First-principles data

ScNiCu (No. 62)
functional: DFT-r2SCAN
calculated energy band gap: 0.00 eV

NdFe2Al (Pmma), (001) surface
functional: DFT-r2SCAN
work function: 3.24 eV

PrHoTe2 (No. 160)
functional: r2SCAN+rVV10
remark: 4f moments left out
magnetic moment per atom: 0.00 μB per atom

RbCeTe2 (No. 166)
functional: r2SCAN+rVV10
compression modulus: 29 GPa

BiMgF6 (No. 148)
functional: DFT-r2SCAN
remark: the magnetic order is undecided
largest atom-resolved magnetic moment: 0.15 μ_B
saturation magnetisation μ_0M_s: 0.10 T

CuIn2AsS2 (I-4m2)
functional: r2SCAN+rVV10
volume: 23.2 Å³ per atom

Na2ZnSi2O6 (No. 15), (110) surface
functional: DFT-r2SCAN
specific surface energy: 0.88 J m⁻²

SmZnGe (No. 194)
functional: DFT-r2SCAN
plasma energy ħω_p (r2SCAN): 2.69 eV
electrical resistivity of a square nanowire 8 nm wide at room temperature (r2SCAN): 58.5 micro-ohm cm
electrical resistivity due to phonon scattering at 77 K, calculated with Ziman's formula and the r2SCAN functional: 7.11 micro-ohm cm
r2SCAN Drude scattering time τ at room temperature: 16.9 fs
phonon-limited TCR at room temperature: 0.353 % per K
ratio of the largest to the smallest principal resistivity calculated with r2SCAN: 2.74

ScAlO3 perovskite (No. 62)
functional: DFT-HSE06
magnetic moment per atom: 0.00 μB per atom

Ag4Mn3O8 (No. 155), (01-12) surface
functional: r2SCAN+U
specific surface energy: 1.58 J m⁻²

rock-salt PbPo
functional: G0W0@r2SCAN, with spin-orbit coupling where it matters, averaged at 300 K, over all directions
⟨me*⟩ (G₀W₀): 0.0989 m0

Cd2TeSe (No. 115), temperature: 300, bands: hse06, carriers: electrons, doping: 19
functional: strained cells' levels (r2SCAN, without spin-orbit coupling)
electron DP constant: 4.1 eV